Computed values

With HSE06 on r2SCAN geometries, we obtain for a Ga atom (bonded to 4 O; 3.47 Å from the defect) at an O vacancy (charge +2; the missing O was bonded to 1 In, 1 Ga and 1 Zn; nearest metals Zn at 2.1 Å, In at 2.5 Å, Ga at 3.0 Å, Ga at 3.1 Å and Ga at 3.5 Å) in amorphous InGaZnO4 (cooled at 270 K/ps) (remark: such values missed their lab check; a learned potential made the glass) a ⁷¹Ga quadrupolar coupling constant C_Q of -23.7 MHz.